First-principles data

optB88-vdW//r2SCAN+rVV10 gives benzotriazole adsorbed on methyl-terminated amorphous SiO₂ with residual OH (2.8 Si-CH₃ and 1.4 OH per nm²), a model of SiOCH (slab cell with a surface area of 1.45 nm²) (remark: not checked against measurements; one patch of a glass that a learned potential made; the slab may have a lower form) an adsorption energy of the intact molecule, negative when bound of -1.05 eV.

ωB97M-V//r2SCAN+rVV10 gives HfCl4 adsorbed on a full inhibitor layer of methanesulfonic acid (bound by MeSO3H + NH2* → CH3SO3* + NH3; 3.4 per nm²), less one molecule per cell, on amorphous Si₃N₄ with surface densities of 4.3 NH₂ and 4.3 NH per nm² (slab cell with a surface area of 1.16 nm²) (remark: not checked against measurements; a better pose may have been missed; one patch of a glass that a learned potential made; the slab has a lower form) an adsorption energy of the intact molecule, negative when bound of -1.31 eV.

rev-vdW-DF2//r2SCAN+rVV10 gives bis(cyclopentadienyl)ruthenium adsorbed on a full inhibitor layer of acetic acid (bound by AcOH → C2H3O2* + ½ H2; 6.7 per nm²), less one molecule per cell, on bare copper(111) (slab cell with a surface area of 1.48 nm²) (remark: not checked against measurements) an adsorption energy of the intact molecule, negative when bound of -0.50 eV.

HSE06-D3(BJ)//r2SCAN+rVV10 gives MoO2Cl2 adsorbed on a full inhibitor layer of acetic acid (bound by AcOH + OH* → C2H3O2* + H2O; 6.7 per nm²) on a-HfO₂ with an OH site density of 6.7 sites/nm² (slab cell with a surface area of 1.19 nm²) (remark: not checked against measurements; one patch of a glass that a learned potential made) an adsorption energy of the intact molecule, negative when bound of -1.15 eV.

r2SCAN+rVV10 predicts that MoO2Br2 adsorbed on amorphous MoO₃ with 4.1 OH/nm² (model of the native oxide on Mo) (slab cell with a surface area of 1.46 nm²) (remark: not checked against measurements; one patch of a glass that a learned potential made) has an adsorption energy of the intact molecule, negative when bound of -0.96 eV.

rev-vdW-DF2//r2SCAN+rVV10 gives HfCl4 adsorbed on a full inhibitor layer of ethanol (bound by EtOH → C2H5O* + ½ H2; 5.9 per nm²), less one molecule per cell, on bare molybdenum(110) (slab cell with a surface area of 1.54 nm²) (remark: not checked against measurements; it binds more strongly between the inhibitors; its electronic state is in doubt; the reference layer relaxed to a lower form) an adsorption energy of the intact molecule, negative when bound of -0.32 eV.

optB88-vdW//r2SCAN+rVV10 predicts that HfCl4 adsorbed on a full inhibitor layer of trichloro(propyl)silane (bound by Si(nPr)Cl3 → SiC3H7* + 3 Cl*; 1.3 per nm²) on bare tungsten(110) (slab cell with a surface area of 1.48 nm²) (remark: not checked against measurements) has an adsorption energy of the intact molecule, negative when bound of -0.98 eV.

rev-vdW-DF2//r2SCAN+rVV10 gives RuO4 adsorbed on a full inhibitor layer of pivalic acid (bound by tBuCOOH → C5H9O2* + ½ H2; 3.8 per nm²), less one molecule per cell, on bare ruthenium(0001) (slab cell with a surface area of 1.57 nm²) (remark: not checked against measurements; the inhibitors move aside, over an unknown barrier) an adsorption energy of the intact molecule, negative when bound of -4.02 eV.

ωB97M-V//r2SCAN+rVV10 gives BCl3 adsorbed on a-Al₂O₃ with an OH site density of 7.2 sites/nm² (slab cell with a surface area of 1.11 nm²) (remark: not checked against measurements; includes a surface proton's move; one patch of a glass that a learned potential made; the slab has a lower form) an adsorption energy of the intact molecule, negative when bound of -1.98 eV.

optB88-vdW//r2SCAN+rVV10 gives MoO2Cl2 adsorbed on a full inhibitor layer of trimethoxy(phenyl)silane (bound by SiPh(OMe)3 → SiC8H11O2* + CH3O*; 1.1 per nm²), less one molecule per cell, on clean TiN(100) surface (slab cell with a surface area of 1.78 nm²) (remark: not checked against measurements) an adsorption energy of the intact molecule, negative when bound of -4.64 eV.

HSE06-D3(BJ)//r2SCAN+rVV10 gives tetrakis(dimethylamido)hafnium adsorbed on a full inhibitor layer of (dimethylamino)trimethylsilane (bound by SiMe3(NMe2) + H* → SiC3H9* + C2H7N; 3.9 per nm²), less one molecule per cell, on a-Ta₂O₅ with an OH site density of 4.7 sites/nm² (slab cell with a surface area of 1.27 nm²) (remark: not checked against measurements; one patch of a glass that a learned potential made; the slab has a lower form) an adsorption energy of the intact molecule, negative when bound of -0.70 eV.

optB88-vdW//r2SCAN+rVV10 gives (dimethylamino)trimethylsilane adsorbed on bare CoSi₂(111) slab with a Si-Co-Si top trilayer (slab cell with a surface area of 1.10 nm²) (remark: not checked against measurements) an adsorption energy of the intact molecule, negative when bound of -0.97 eV.

r2SCAN+rVV10 gives (1-ethyl-1,4-cyclohexadiene)(ethylbenzene)ruthenium adsorbed on Cu native-oxide surrogate, Cu₂O(100) with 5.6 bridging OH per square nanometer (slab cell with a surface area of 1.43 nm²) (remark: not checked against measurements; crowded by its periodic images) an adsorption energy of the intact molecule, negative when bound of -1.21 eV.

r2SCAN+rVV10 gives SiH3Cl adsorbed on 2×1-reconstructed Si(100) with both atoms of each dimer terminated by one H apiece (slab cell with a surface area of 1.18 nm²) (remark: not checked against measurements) an adsorption energy of the intact molecule, negative when bound of -0.26 eV.